PBE0-D3(BJ)//ωB97X-D3(BJ) predicts that the gas-phase dissociative ionization e⁻ + RuMeF2 → RuF2⁺ + CH3 + 2 e⁻ (remark: not checked against measurements) has a thermochemical threshold energy at 0 K of 12.32 eV.
PBE0-D3(BJ)//ωB97X-D3(BJ) predicts that the gas-phase ion-pair formation e⁻ + SiH2(nBu) → SiH(nBu)⁺ + H⁻ + e⁻ (remark: not checked against measurements) has a thermochemical threshold energy at 0 K of 9.61 eV.
ωB97M-V//ωB97X-D3(BJ) predicts that the gas-phase ion-pair formation e⁻ + InCpCl2 → InCpCl⁺ (rearranged) + Cl⁻ + e⁻ (remark: not checked against measurements) has a thermochemical threshold energy at 0 K of 6.86 eV.
ωB97M-V//ωB97X-D3(BJ) gives the gas-phase ion-pair formation e⁻ + Ta(NtBu)Br3 → Ta(NtBu)Br2⁺ + Br⁻ + e⁻ (remark: not checked against measurements) a thermochemical threshold energy at 0 K of 8.53 eV.
PBE0-D3(BJ)//ωB97X-D3(BJ) predicts that the gas-phase dissociative ionization e⁻ + TaCl5(py) → TaCl5 + pyridine⁺ + 2 e⁻ (py: pyridine) (remark: not checked against measurements) has a thermochemical threshold energy at 0 K of 10.20 eV.
B2GP-PLYP-D3(BJ)//ωB97X-D3(BJ) predicts that the gas-phase dissociative ionization e⁻ + Ge(allyl)2 → Ge(allyl)⁺ + allyl + 2 e⁻ (remark: not checked against measurements) has a thermochemical threshold energy at 0 K of 8.67 eV.
r2SCAN-D4//ωB97X-D3(BJ) predicts that the gas-phase ion-pair dissociation e⁻ + AlFCl2 → AlCl2⁺ + F⁻ + e⁻ (remark: not checked against measurements) has a thermochemical threshold energy at 0 K of 11.13 eV.
B2GP-PLYP-D3(BJ)//ωB97X-D3(BJ) predicts that dissociative electron attachment to gas-phase H2Se yielding SeH⁻ + H (remark: not checked against measurements) has a thermochemical threshold energy at 0 K of 1.14 eV.
B2GP-PLYP-D3(BJ)//ωB97X-D3(BJ) gives dissociative electron attachment to gas-phase GeH2FCl yielding GeH2Cl⁻ + F (remark: not checked against measurements) a thermochemical threshold energy at 0 K of 3.14 eV.
ωB97M-V//ωB97X-D3(BJ) gives the gas-phase dissociative electron attachment e⁻ + PtMe(cod) → Pt(cod)⁻ + CH3 (cod: 1,5-cyclooctadiene) (remark: not checked against measurements) a thermochemical threshold energy at 0 K of 2.14 eV.
r2SCAN-D4//ωB97X-D3(BJ) gives electron-impact ion-pair formation of Pd⁺ and S⁻ from gas-phase PdS (remark: not checked against measurements; includes a large, rough spin-orbit shift) a thermochemical threshold energy at 0 K of 9.52 eV.
r2SCAN-D4//ωB97X-D3(BJ) gives dissociative electron attachment to gas-phase ReO2Br yielding ReOBr⁻ + O (remark: not checked against measurements) a thermochemical threshold energy at 0 K of 5.05 eV.
PBE0-D3(BJ)//ωB97X-D3(BJ) predicts that the gas-phase dissociative electron attachment e⁻ + WOF4(NHMe2) → WF4(NHMe2)⁻ (as loosely held pieces) + O (remark: not checked against measurements; a ground state's spin is unsure) has a thermochemical threshold energy at 0 K of 6.12 eV.
r2SCAN-D4//ωB97X-D3(BJ) predicts that the gas-phase dissociative electron attachment e⁻ + NOI → NI + O⁻ (remark: not checked against measurements) has a thermochemical threshold energy at 0 K of 4.09 eV.
r2SCAN-D4//ωB97X-D3(BJ) gives the gas-phase DI process e⁻ + Sn(NH2)2 → 2e⁻ + Sn(NH2)⁺ + NH2 (remark: not checked against measurements) a thermochemical threshold energy at 0 K of 9.78 eV.
PBE0-D3(BJ)//ωB97X-D3(BJ) predicts that the gas-phase dissociative electron attachment e⁻ + RhCp(CO)(NCMe) → RhCp(NCMe)⁻ + CO (NCMe: acetonitrile) (remark: not checked against measurements) has a thermochemical threshold energy at 0 K of 1.80 eV.
B2GP-PLYP-D3(BJ)//ωB97X-D3(BJ) gives the gas-phase dissociative electron attachment e⁻ + B(SiMe3)Cl2 → BCl2 + SiMe3⁻ (remark: not checked against measurements) a thermochemical threshold energy at 0 K of 3.03 eV.
r2SCAN-D4//ωB97X-D3(BJ) predicts that the gas-phase ion-pair dissociation e⁻ + RhOI → RhI⁺ + O⁻ + e⁻ (remark: not checked against measurements; includes a large, rough spin-orbit shift; a ground state's spin is unsure) has a thermochemical threshold energy at 0 K of 10.88 eV.
CCSD(T)//ωB97X-D3(BJ) gives dissociative ionization of gaseous MnBr(CO)2 into Mn(CO)2 + Br⁺ + 2 e⁻ by electron impact (remark: not checked against measurements; spin-contaminated) a thermochemical threshold energy at 0 K of 15.38 eV.
PBE0-D3(BJ)//ωB97X-D3(BJ) gives dissociative electron attachment to gas-phase Sb(NH2)2 forming NH2⁻ and Sb(NH2) (remark: not checked against measurements; a ground state's spin is unsure) a thermochemical threshold energy at 0 K of 2.01 eV.
PBE0-D3(BJ)//ωB97X-D3(BJ) predicts that the gas-phase dissociative electron attachment e⁻ + Ta(NtBu)Cl3 → Ta(NtBu)Cl2 + Cl⁻ (remark: not checked against measurements) has a thermochemical threshold energy at 0 K of 1.38 eV.
r2SCAN-D4//ωB97X-D3(BJ) gives the gas-phase ion-pair dissociation e⁻ + TaClBr2 → TaClBr⁺ + Br⁻ + e⁻ (remark: not checked against measurements; a ground state's spin is unsure) a thermochemical threshold energy at 0 K of 8.45 eV.
PBE0-D3(BJ)//ωB97X-D3(BJ) gives the gas-phase dissociative ionization e⁻ + TiH3Cl → TiH2Cl + H⁺ + 2 e⁻ (remark: not checked against measurements) a thermochemical threshold energy at 0 K of 15.80 eV.
CCSD(T)//ωB97X-D3(BJ) predicts that the gas-phase dissociative ionization e⁻ + BH(OEt) → BH + OEt⁺ (rearranged) + 2 e⁻ (remark: not checked against measurements) has a thermochemical threshold energy at 0 K of 11.31 eV.